First-principles data

rev-vdW-DF2 predicts that Ir(cyclo[CCHCHCHCH])(CO)2/Ir(211) has a shortest bond from adsorbate Ir to surface Ir of 2.70 Å, a shortest bond from adsorbate C to surface Ir of 2.02 Å, a longest Ir-C bond length within the adsorbate of 2.16 Å, a longest C-C bond length within the adsorbate of 1.51 Å and a longest C-O bond length within the adsorbate of 1.18 Å.